Task: estimate the DFT-PBEsol result for Si5Ge3 (space group No. 215).
Answer: a 5.512 angstrom, density ρ 3.552 g/cm³ and avg. NN distance r_NN 2.375 angstrom

Q: What does DFT-PBE give for CsCl-type TiCu (initial space group P4/mmm) (remark: doubtful)?
A: The N(E) within ~0.2 eV of E_F is 0.758 states/eV per atom and the spin polarization near E_F is -7.15 %.

Task: estimate the DFT-PBE result for PdIrGeSi (space group Pmn21).
Answer: mean atomic volume 15 A^3/atom

Task: estimate the PBE+U result for GdCdZn10 (space group No. 74).
Answer: formation energy per atom -0.1 eV atom⁻¹

Task: estimate the DFT-PBE result for CoCu3Al5 (space group No. 10) (at a pressure of 2 GPa).
Answer: magnetic moment 0.1 μ_B/atom

Q: What does DFT (LDA) give for RhCo3Ni4Al8 (space group P4/mmm)?
A: The a is 2.831 angstrom, the unit cell dimension c is 22.77 angstrom, the density ρ is 6.646 g/cm³, the avg. NN distance r_NN is 2.446 angstrom, the distance from rhodium to the closest atom in its first coordination shell is 2.538 angstrom and the longest Rh–neighbour distance in the first coordination sphere is 2.983 angstrom.

Q: What does hybrid DFT (HSE06) give for a sheet of HgBr2?
A: The ionisation energy is 7.8 eV.

Q: What does MACE-MPA-0 (machine-learned potential) give for AlCu (space group No. 123) (under biaxial strain of +0.75% in the (001) plane)?
A: The lowest optical phonon frequency at Γ (imaginary shown as negative) is 193.7 cm^-1.